First-principles data

With DD-PBE0, we obtain for H interstitial in amorphous Ga-Zn-O (Ga:Zn = 1:2) (remark: a learned potential made the glass; the activation energy is too high, to judge by measurements) a standard deviation over samples of the long-range migration barrier from the deepest site, charge +1 of 0.16 eV.
With DD-PBE0, we obtain for H_i in a-In-Ga-Zn-O (In:Ga:Zn = 2:2:1) (remark: a learned potential made the glass; the activation energy is too high, to judge by measurements) a standard deviation over samples of the long-range migration barrier from the deepest site, charge +1 of 0.16 eV.